DFT results

Crystal & Symmetry & Theory & Result \\
\hline
HfNiAl2 & Cmcm & r²SCAN & ε2^inter(0.5 eV) 28; ε2^inter(0.75 eV) 28; ε2^inter(1 eV) 26; ε2^inter(1.25 eV) 34; ε2^inter(1.5 eV) 31; ε2^inter(2 eV) 23 \\
SrNiZn11 & C2/m & r²SCAN & ε2^inter(0.5 eV) 139; ε2^inter(0.75 eV) 70; ε2^inter(1 eV) 42; ε2^inter(1.25 eV) 32; ε2^inter(1.5 eV) 25; ε2^inter(2 eV) 26 \\
CaAu6Al & P4/mmm & r²SCAN & ε2^inter(3 eV) 7.5; ε2^inter(5 eV) 5.1 \\
1T-Ta2CS2 & - & r2SCAN+rVV10 & ε2^inter(0.5 eV) 55; ε2^inter(0.75 eV) 25; ε2^inter(1 eV) 6.9; ε2^inter(1.25 eV) 3.3; ε2^inter(1.5 eV) 2.6; ε2^inter(2 eV) 2.4 \\
LaY3P4 & Cmmm & r²SCAN & ε2^inter(0.5 eV) 0.68; ε2^inter(0.75 eV) 6.0; ε2^inter(1 eV) 9.6; ε2^inter(1.25 eV) 9.5; ε2^inter(1.5 eV) 9.6; ε2^inter(2 eV) 9.3 \\
MgAg2Zn3 & Fmmm & r²SCAN & ε2^inter(3 eV) 10; ε2^inter(5 eV) 2.3 \\
YAuSi2 & P21/m & r²SCAN & ε2^inter(0.5 eV) 72; ε2^inter(0.75 eV) 47; ε2^inter(1 eV) 37; ε2^inter(1.25 eV) 30; ε2^inter(1.5 eV) 26; ε2^inter(2 eV) 23 \\
SrCaPt10 & Pmmm & r²SCAN & ε2^inter(0.5 eV) 116; ε2^inter(0.75 eV) 56; ε2^inter(1 eV) 55; ε2^inter(1.25 eV) 38; ε2^inter(1.5 eV) 28; ε2^inter(2 eV) 21 \\
Ti4CrAl3 & P4/mmm & r²SCAN & ε2^inter(0.5 eV) 34; ε2^inter(0.75 eV) 34; ε2^inter(1 eV) 33; ε2^inter(1.25 eV) 33; ε2^inter(1.5 eV) 30; ε2^inter(2 eV) 23 \\
Sr6RhAu & C2/m & r2SCAN+rVV10 & ε2^inter(0.5 eV) 49; ε2^inter(0.75 eV) 39; ε2^inter(1 eV) 29; ε2^inter(1.25 eV) 21; ε2^inter(1.5 eV) 14; ε2^inter(2 eV) 8.0 \\
PrScSi & I4/mmm & r²SCAN & ε2^inter(3 eV) 11; ε2^inter(5 eV) 9.3 \\
Ba2Pd4Bi3As & P-4m2 & r2SCAN+rVV10 & ε2^inter(3 eV) 8.9; ε2^inter(5 eV) 7.0 \\